At the DFT (PBE) level, the (110) surface plane of TiCrN2 (space group P4/mmm, tetragonal) (8.4 Å slab) shows a mean NN distance of 2.041 angstrom, a slab thickness between the outermost nuclei of 6.377 angstrom and a shortest interatomic contact of 1.956 angstrom.
At the DFT (PBEsol) level, a film, in (001) orientation, of nickel monosilicide (NiSi) (~11 Å thick, outermost Ni replaced by Pd) shows a mean NN distance of 2.278 angstrom, a thickness between the outermost atoms of 10.09 angstrom and a separation between a replacement atom and the closest atom in the rest of the thin film of 2.405 angstrom.
At the DFT (PBE) level, W2GeSi3 (space group Amm2, orthorhombic) shows a V/N of 14.1 Å³ per atom.
According to MACE-MPA-0 (machine-learned potential), neutral Li(i) in CdZnO2 (space group P3m1, trigonal) (36-atom supercell, referenced to the pure elements) has a formation energy E_f of -1.38 eV.
At the DFT (PBEsol) level, neutral Vac(Si) in cubic strontium disilicide (Si-rich environment, 24 atoms per supercell) (remark: doubtful) shows a formation energy E_f of 1.15 eV.
According to r2SCAN meta-GGA, the (100) surface plane of HfTaNbC3 (space group Imm2, orthorhombic) (9.5 Å slab) has a near-Fermi-level density of states (DOS, window half-width ≈ 0.2 eV) of 0.301 states/eV per atom.
At the DFT (PBEsol) level, neutral Zr(Ba) in Ba2ZrTiO6 (space group Amm2, orthorhombic) (30-atom supercell) (remark: doubtful: the moment doesn't fit the electron count, so bands are partly filled on this k-mesh) shows a net spin magnetisation per cell of 0.765 Bohr magnetons and a maximum site-projected spin moment of 0.417 Bohr magnetons.
According to MACE-MPA-0 (machine-learned potential), the (100) surface of Ni2GeSi (space group Pmn21) (8.4 Å film) has a surface energy per unit area of 1.58 J/m².
At the DFT-LDA level, Hf3Ti3NiAl2 (space group Amm2, orthorhombic) shows a V/N of 16.9 Å³ per atom.
According to PET-OMat-S (machine-learned potential), Sn3Si5 (space group Amm2, orthorhombic) has a Debye temperature from elastic constants of 327.5 K.
At the DFT (PBE) level, neutral Vac(N) (site 2 of 4) in GaY3N4 (space group P3m1, trigonal) (32-atom supercell, referenced to the pure elements) shows a formation energy E_f of 2.25 eV.
At the PET-MAD-S 1.6 (machine-learned potential) level, the (11-20) surface plane of GaAl2PAs2 (space group P3m1, trigonal) (7.9 Å slab) shows a surface energy per unit area of 0.84 J/m².
According to DFT (PBEsol), Fe(Ni) in LaNi2Ge2 (space group I4/mmm, tetragonal) (substituted fraction x = 1/10) has an energy of substitution of 0.63 eV.
At the SCAN level, TiCoGe (space group P31m, trigonal) shows a near-Fermi-level density of states (DOS, window half-width ≈ 0.4 eV) of 0.632 states/eV per atom, a spin polarization near the Fermi level of -4.36 % and a maximum site-projected spin moment of 0.967 Bohr magnetons.
According to r²SCAN+D3(BJ)-ATM, VO2(B) (space group C2/m) has a net magnetization of 0.33 μB per atom.
At the DFT (PBE) level, the (100) surface plane of zirconium silicate (ZrSiO4) (space group I-4m2, tetragonal) (9.3 Å slab) shows an E_vac − E_VBM of 5.49 eV.